Simulation summary

amorphous mixed oxide of indium, gallium and zinc in the atomic proportions 1:2:1, O atom (bonded to 1 In, 1 Ga and 1 Zn at 1.79 to 2.11 Å), defect-free, quenched sample 1 by LAK on r2SCAN geometries (remark: such values missed their lab check; a learned potential made the glass) → quadrupole coupling C_Q of ¹⁷O 5.62 MHz
gaseous La(OMe), name: methoxolanthanum by binary-encounter-Bethe (BEB) theory on Hartree-Fock orbitals with an ωB97M-V threshold (remark: not checked against measurements; its ionization threshold is unsure; Hartree-Fock's electronic state may differ from DFT's) → peak total electron-impact ionization cross section 12.2 Å², electron energy at the peak of the ionization cross section 51 eV
the reaction MoOBr3* → MoOBr2* + Br* on Si-terminated Mo3Si(110) by r2SCAN+rVV10//rev-vdW-DF2 (remark: the same calculation in rev-vdW-DF2 missed its lab check; no saddle, as the path falls straight to the products) → energy of the proposed path's top above the adsorbed reactant 0.05 eV
amorphous mixed oxide of indium, gallium and zinc in the atomic proportions 2:1:2, O atom (bonded to 3 In and 1 Zn at 2.07 to 2.20 Å), defect-free, quenched sample 3 by LAK on r2SCAN geometries (remark: such values missed their lab check; a learned potential made the glass) → quadrupole coupling C_Q of ¹⁷O -1.98 MHz
amorphous Ga-Zn-O with Ga:Zn = 1:1, O atom (bonded to 1 Ga and 2 Zn at 1.83 to 1.96 Å), defect-free, quenched sample 2 by HSE06 on r2SCAN geometries (remark: such values missed their lab check; a learned potential made the glass) → quadrupole coupling C_Q of ¹⁷O 5.59 MHz
gaseous Ni(CO)3(SMe2)⁻, doublet, in loosely held pieces, anion of: tricarbonyl(dimethyl sulfide)nickel by ωB97X-D3(BJ) → Hirshfeld charge on the Ni atom -0.20 e, Hirshfeld spin population on the Ni atom 0.10
one Ga atom replacing one Si atom 4.2 Å under the Si-terminated (101̄2) face of TaSi₂ by rev-vdW-DF2 (remark: this method missed its lab check on pure metals) → substitution energy (Ga taken from gaseous GaH3 minus 3/2 H2, Si returned to solid Si) -0.98 eV
gas-phase reaction SeH(OMe) → Se + MeOH by r2SCAN-D4//PBE0-D3(BJ) (remark: not checked against measurements; the products need a change of spin) → activation enthalpy at 298 K (one step) 157.7 kJ/mol